First-principles data

low-cristobalite SiO2(101) (single-silanol coverage: 4.9 nm⁻²), band of the umbrella of CH3 bonded to Si (3 modes per cell) at the reacting site before the step O-SiMe3* + SiH(NMe2)3 → O-SiH(NMe2)2* + SiMe3(NMe2) (earlier: SiMe3(NMe2) binds at O-H and loses NMe2 as HNMe2), supercell cross-section 1.6 nm²
functional: r2SCAN+rVV10
remark: such values missed their lab check in r2SCAN+rVV10
harmonic wavenumber of the band's lowest mode: 1268 cm-1
harmonic wavenumber of the band's highest mode: 1279 cm-1

bare Ir(111), band of the rock of CH3 bonded to C (mixed with the bend of CH bonded to two C and Ru; 2 modes per cell) at the reacting site after the step Ru(EtCp)2 → C14H17Ru* + H* (Ru(EtCp)2 dissociates at a C-H bond of an ethyl's CH3), 1.0 nm² cell
functional: r2SCAN+rVV10
remark: such values missed their lab check in r2SCAN+rVV10; the product may have lower forms
harmonic wavenumber of the band's lowest mode: 1054 cm-1
harmonic wavenumber of the band's highest mode: 1070 cm-1

β-Si3N4(0001) with 6.0 NH2/nm² and 6.0 NH/nm², band of the Si-N stretch of NH2 bonded to Si (2 modes per cell) at the reacting site after the step N-H* + Si(nPr)Cl3 → N-Si(nPr)Cl2* + HCl, supercell cross-section 1.5 nm²
functional: r2SCAN+rVV10
remark: such values missed their lab check in r2SCAN+rVV10; the product may have lower forms
harmonic wavenumber of the band's lowest mode: 838 cm-1
harmonic wavenumber of the band's highest mode: 853 cm-1
harmonic wavenumber (as seen by a field normal to the surface): 852 cm-1
harmonic wavenumber (as seen by a field parallel to the surface): 840 cm-1

Si(110) surface with all other sites capped by H, band of the bend of SiH bonded to three Si (8 modes per cell) beside the reacting site before the step GeCl4(g) → GeCl3* + Cl* (at two bonded surface atoms (bare Si and bare Si)), supercell cross-section 1.3 nm²
functional: r2SCAN+rVV10
harmonic wavenumber of the band's lowest mode: 605 cm-1
harmonic wavenumber of the band's highest mode: 642 cm-1

hydroxylated α-Al2O3(0001) with a bridging OH density of 15.3 nm⁻², band of the bend of OH bonded to two Al (the highest in wavenumber of 3 such; 5 modes per cell) at the reacting site before the step Ru(dmbd)(CO)3 → Ru(dmbd)(CO)2* + CO (dmbd = 2,3-dimethylbutadiene), supercell cross-section 1.4 nm²
functional: r2SCAN+rVV10
remark: such values missed their lab check in r2SCAN+rVV10
harmonic wavenumber of the band's lowest mode: 887 cm-1
harmonic wavenumber of the band's highest mode: 969 cm-1